r2SCAN run on Ni6GeB2 (Immm, orthorhombic) finished: minimum B–B interatomic distance = 1.82 Å, d_NN(Ni–B) = 2.01 Å, d_NN(Ni–Ge) = 2.30 Å
r2SCAN run on W5SiB2 (I4/mcm, tetragonal) finished: V_zz at the Si nucleus = 1.91 ×10²¹ V/m², (V_xx − V_yy)/V_zz at the Si site = 0.00, V_zz at the B nucleus = 0.57 ×10²¹ V/m², (V_xx − V_yy)/V_zz at the B site = 0.31, absolute value of the nuclear quadrupole coupling constant of boron = 0.564 MHz, highest pure quadrupole resonance frequency of boron = 0.287 MHz
r2SCAN+rVV10 run on Ba3Pd2Sb3 (Cmcm, orthorhombic) finished: Ba 5p electron count per atom (filled states) = 6.0, occupied Ba 5p band centre relative to E_F = -13.48 eV, Pd 4d electron count per atom (filled states) = 9.5, occupied Pd 4d band centre relative to E_F = -2.52 eV, Sb 5s electron count per atom (filled states) = 1.7, occupied Sb 5s band centre relative to E_F = -8.94 eV
r2SCAN shifted to the HSE06 gap run on Na2Cu2USe4 (C2/m, monoclinic) finished: theoretical blueshift of the absorption onset from the bandgap = 0.45 eV, E_onset (direct absorption, α = 10/μm) = 2.28 eV, optical absorption coefficient for vertical transitions at a wavelength of 589 nm = 0.24 per μm, photovoltaic efficiency limit of a 0.5 μm film from direct optical transitions = 16.6 %